First-principles data

We ran r2SCAN+rVV10 on a single Ni adatom on the Os(0001) surface and found that its closest Os separation at the energetically most favourable adsorption site is 2.38 Å, its height above the topmost atom of the clean surface at the most stable adsorption site is 1.72 Å, its Bader charge in the ground-state adsorption site is 0.07 e, its unsigned Hirshfeld spin moment of the adatom in its ground-state adsorption site is 0.00 μB and its energy cost of moving from the fcc to the hcp hollow is -0.265 eV.